Simulation summary

EAM (force field) gives AlCo4W (space group P-3m1, no. 164) a compression modulus of 164 GPa.

PET-OMAD-S (machine-learned potential) predicts that a neutral vacancy on the germanium sublattice (site 1 of 2) in Ge2Si3C3 (space group Pm, no. 6) (32-atom cell, μi = μi(pure element)) has a formation energy of 0.1 eV.